DFT results

At the RPBE + transition-state theory with r2SCAN vibrations level, Ni2Si in Pnma, no. 62 (0.2 atomic percent excess nickel) (remark: the same calculation in r2SCAN missed its lab check on diffusion in compounds; a lower path may exist) shows an activation energy for net-transport (not tracer) diffusion of Ni along the a axis at 300 °C of 2.25 eV, a log10 of the mass-transport (non-tracer) diffusion coefficient of Ni along the a axis in cm²/s at 100 °C of -31.5, a log10 of the mass-transport (non-tracer) diffusion coefficient of Ni along the a axis in cm²/s at 300 °C of -20.9 and a log10 of the mass-transport (non-tracer) diffusion coefficient of Ni along the a axis in cm²/s at 400 °C of -17.9.